{"compound": "Co4NiSi10", "space_group": "I4/mmm", "system": "-3% biaxial strain in the (110) plane, other dimensions held", "method": "PET-OMat-S (machine-learned potential)", "E_strained − E_unstrained [meV per atom]": 31.69, "⟨σ_∥⟩ (tension positive) [GPa]": -13.53}
{"compound": "Mg5ZnO6", "space_group": "Cmmm", "system": "-1% biaxial strain in the (001) plane", "method": "GGA-PBEsol", "E_strained − E_unstrained [meV per atom]": 2.124, "⟨σ_∥⟩ (tension positive) [GPa]": -3.432}
{"compound": "GeHgLi₂O₄", "space_group": "C222₁, No. 20", "system": "under uniaxial strain of +3% in the [010] direction", "method": "GGA-PBE", "E_strained − E_unstrained [meV per atom]": 2.921, "uniaxial tensile stress (negative in compression) [GPa]": 2.404}
{"compound": "Cu₂KSe₄Ta", "space_group": "Ama2, No. 40", "system": "under biaxial strain of -2% in the (010) plane", "method": "r2SCAN meta-GGA", "E_strained − E_unstrained [meV per atom]": 4.004, "⟨σ_∥⟩ (tension positive) [GPa]": -1.212}
{"compound": "Ba2BiTaO6", "space_group": "R-3", "system": "+2% uniaxial strain along [0001], other dimensions held", "method": "PET-OMat-S (machine-learned potential)", "E_strained − E_unstrained [meV per atom]": 3.348, "uniaxial tensile stress (negative in compression) [GPa]": 3.185}
{"compound": "Cd₂MgS₄Zn", "space_group": "P3m1, No. 156", "system": "under uniaxial strain of +0.8% in the [11-20] direction", "method": "PET-OMat-S (machine-learned potential)", "E_strained − E_unstrained [meV per atom]": 0.269, "uniaxial tensile stress (negative in compression) [GPa]": 0.441}
{"compound": "Ga₃N₂Sb", "space_group": "P3m1, No. 156", "system": "under biaxial strain of +1.5% in the (0001) plane", "method": "rev-vdW-DF2", "E_strained − E_unstrained [meV per atom]": 5.571, "⟨σ_∥⟩ (tension positive) [GPa]": 3.589}
{"compound": "As₃Fe₂Mn₃Ru", "space_group": "Amm2, No. 38", "system": "under uniaxial strain of +1.6% in the [100] direction, other dimensions fixed", "method": "PET-OMat-S (machine-learned potential)", "E_strained − E_unstrained [meV per atom]": 2.287, "uniaxial tensile stress (negative in compression) [GPa]": 3.285}
{"compound": "In3AlGaAs5", "space_group": "Cm", "system": "-1% uniaxial strain along [010]", "method": "PET-MAD-S 1.6 (machine-learned potential)", "E_strained − E_unstrained [meV per atom]": 0.661, "uniaxial tensile stress (negative in compression) [GPa]": -0.816}
{"compound": "bismuth monotelluride (BiTe)", "space_group": "P-3m1, No. 164", "system": "under biaxial strain of +2.4% in the (0001) plane", "method": "PET-OMAD-S+D3(BJ) (machine-learned potential)", "E_strained − E_unstrained [meV per atom]": 4.082, "⟨σ_∥⟩ (tension positive) [GPa]": 0.766}
{"compound": "BeSeTeZn", "space_group": "P3m1, No. 156", "system": "under biaxial strain of +1.5% in the (0001) plane", "method": "PET-OMat-S (machine-learned potential)", "E_strained − E_unstrained [meV per atom]": 3.925, "⟨σ_∥⟩ (tension positive) [GPa]": 1.754}
{"compound": "AlGa₃N₄", "space_group": "P-43m, No. 215", "system": "under uniaxial strain of +0.5% in the [111] direction", "method": "rSCAN", "E_strained − E_unstrained [meV per atom]": 0.291, "uniaxial tensile stress (negative in compression) [GPa]": 1.967}
{"compound": "Ba2ZrPbO6", "space_group": "P4/mmm", "system": "+2% uniaxial strain along [001]", "method": "GGA-PBEsol", "E_strained − E_unstrained [meV per atom]": 4.205, "uniaxial tensile stress (negative in compression) [GPa]": 4.340}
{"compound": "Ge5Si3", "space_group": "R3m", "system": "+3% biaxial strain in the (0001) plane, other dimensions held", "method": "GFN1-xTB (tight binding)", "E_strained − E_unstrained [meV per atom]": 20.84, "⟨σ_∥⟩ (tension positive) [GPa]": 4.302}
{"compound": "HfTi₈", "space_group": "Amm2, No. 38", "system": "+2% (001) biaxial strain, out-of-plane dimension fixed", "method": "PET-MAD-S 1.6 (machine-learned potential)", "E_strained − E_unstrained [meV per atom]": 10.98, "⟨σ_∥⟩ (tension positive) [GPa]": 4.822}
{"compound": "CdZnO2", "space_group": "P3m1", "system": "+1.5% biaxial strain in the (0001) plane", "method": "GGA-PBE", "E_strained − E_unstrained [meV per atom]": 2.579, "⟨σ_∥⟩ (tension positive) [GPa]": 1.969}
{"compound": "Ti8C5", "space_group": "R-3m", "system": "+3% biaxial strain in the (0001) plane, other dimensions held", "method": "GFN1-xTB (tight binding)", "E_strained − E_unstrained [meV per atom]": 31.14, "⟨σ_∥⟩ (tension positive) [GPa]": 12.62}
{"compound": "Ba2TiSnO6", "space_group": "Pmm2", "system": "+1% biaxial strain in the (001) plane", "method": "rigid-ion Morse (force field)", "remark": "doubtful", "E_strained − E_unstrained [meV per atom]": 2.137, "⟨σ_∥⟩ (tension positive) [GPa]": 2.498}
{"compound": "CoIr", "space_group": "R-3m, No. 166", "system": "under uniaxial strain of +3.6% in the [11-20] direction", "method": "DFT-LDA", "remark": "doubtful", "E_strained − E_unstrained [meV per atom]": 22.79}
{"compound": "HfO₈Zr₃", "space_group": "I-42m, No. 121", "system": "under uniaxial strain of +2% in the [110] direction, other dimensions fixed", "method": "PET-MAD-S 1.6 (machine-learned potential)", "E_strained − E_unstrained [meV per atom]": 5.355, "uniaxial tensile stress (negative in compression) [GPa]": 7.300}
{"compound": "CSi2", "space_group": "P-3m1", "system": "-0.75% uniaxial strain along [11-20]", "method": "MACE-MPA-0 (machine-learned potential)", "E_strained − E_unstrained [meV per atom]": 0.334, "uniaxial tensile stress (negative in compression) [GPa]": -1.213}
{"compound": "Sn2S3Se", "system": "sheet, +3% uniaxial strain along a shortest lattice vector", "method": "DFT-LDA", "E_strained − E_unstrained [meV per atom]": 7.360, "in-plane uniaxial stress (+ tensile, − compressive) [N/m]": 1.963}
{"compound": "STeTi", "system": "nanosheet, +2% in-plane biaxial strain", "method": "GGA-PBEsol", "E_strained − E_unstrained [meV per atom]": 6.006, "avg. in-plane σ_2D (tension > 0) [N/m]": 1.325}
{"compound": "AlAsGa₂P₂", "space_group": "P3m1, No. 156", "system": "under uniaxial strain of -2% in the [1-100] direction", "method": "MACE-MPA-0 (machine-learned potential)", "E_strained − E_unstrained [meV per atom]": 2.910, "uniaxial tensile stress (negative in compression) [GPa]": -2.111}